Computed values

crystal & space group & functional & result \\
\hline
C18H20Ag2N4O6S2 & P-1 & r²SCAN+rVV10 & 2p orbital population per N atom (occupied states) 3.9; centroid of the occupied N 2p PDOS (E_VBM = 0) -4.56 eV; 1s orbital population per H atom (occupied states) 0.7; centroid of the occupied H 1s PDOS (E_VBM = 0) -5.83 eV; 3p orbital population per S atom (occupied states) 1.5; centroid of the occupied S 3p PDOS (E_VBM = 0) -7.83 eV \\
AgBr2Cs & Cmcm & r²SCAN+rVV10 & 5p orbital population per Cs atom (occupied states) 6.0; centroid of the occupied Cs 5p PDOS (E_VBM = 0) -7.82 eV; 4d orbital population per Ag atom (occupied states) 9.9; centroid of the occupied Ag 4d PDOS (E_VBM = 0) -2.39 eV; 4p orbital population per Br atom (occupied states) 5.7; centroid of the occupied Br 4p PDOS (E_VBM = 0) -2.31 eV \\
Pd7SnBi2As2 & I4/mmm & r²SCAN & 4d orbital population per Pd atom (occupied states) 9.3; DOS-weighted average of E − EF over occupied Pd 4d states -3.41 eV; 5s orbital population per Sn atom (occupied states) 1.4; DOS-weighted average of E − EF over occupied Sn 5s states -7.93 eV; 5p orbital population per Sn atom (occupied states) 2.5; DOS-weighted average of E − EF over occupied Sn 5p states -4.37 eV \\
Fe2Mg3Sc2 & Cmmm & r²SCAN & 3d orbital population per Sc atom (occupied states) 2.0; DOS-weighted average of E − EF over occupied Sc 3d states -1.57 eV; 3d orbital population per Fe atom (occupied states) 6.8; DOS-weighted average of E − EF over occupied Fe 3d states -2.37 eV \\
BiCrSe2 & P21/m & r²SCAN+rVV10 & 6s orbital population per Bi atom (occupied states) 1.9; DOS-weighted average of E − EF over occupied Bi 6s states -10.88 eV; 6p orbital population per Bi atom (occupied states) 2.8; DOS-weighted average of E − EF over occupied Bi 6p states -2.87 eV; 3d orbital population per Cr atom (occupied states) 4.8; DOS-weighted average of E − EF over occupied Cr 3d states -2.49 eV \\
HfMg2Pd2 & Cmmm & r²SCAN & 5d orbital population per Hf atom (occupied states) 3.0; DOS-weighted average of E − EF over occupied Hf 5d states -3.11 eV; 4d orbital population per Pd atom (occupied states) 9.3; DOS-weighted average of E − EF over occupied Pd 4d states -3.84 eV \\
Cs2H6KRb3 & C2/m & r²SCAN+rVV10 & 1s orbital population per H atom (occupied states) 1.6; centroid of the occupied H 1s PDOS (E_VBM = 0) -0.59 eV \\
Sc2Pd5Ge & Pbam & r²SCAN & 3d orbital population per Sc atom (occupied states) 1.7; DOS-weighted average of E − EF over occupied Sc 3d states -3.46 eV; 4d orbital population per Pd atom (occupied states) 9.3; DOS-weighted average of E − EF over occupied Pd 4d states -3.80 eV; 4s orbital population per Ge atom (occupied states) 1.5; DOS-weighted average of E − EF over occupied Ge 4s states -9.36 eV \\
alpha-iron(II) sulfate & - & r²SCAN+U & 3d orbital population per Fe atom (occupied states) 6.2; centroid of the occupied Fe 3d PDOS (E_VBM = 0) -3.35 eV; 3p orbital population per S atom (occupied states) 1.2; centroid of the occupied S 3p PDOS (E_VBM = 0) -8.05 eV; 2p orbital population per O atom (occupied states) 5.0; centroid of the occupied O 2p PDOS (E_VBM = 0) -4.82 eV \\
CuHfS3Sn & Pmma & r²SCAN+rVV10 & 3p orbital population per S atom (occupied states) 4.7; DOS-weighted average of E − EF over occupied S 3p states -4.48 eV \\
cesium bromate & R3m & r²SCAN & 5p orbital population per Cs atom (occupied states) 6.0; centroid of the occupied Cs 5p PDOS (E_VBM = 0) -5.63 eV; 4p orbital population per Br atom (occupied states) 2.5; centroid of the occupied Br 4p PDOS (E_VBM = 0) -5.65 eV; 2p orbital population per O atom (occupied states) 4.8; centroid of the occupied O 2p PDOS (E_VBM = 0) -1.84 eV \\
Ba2Ca2Mg & I4/mmm & r²SCAN & 5p orbital population per Ba atom (occupied states) 6.0; DOS-weighted average of E − EF over occupied Ba 5p states -14.38 eV \\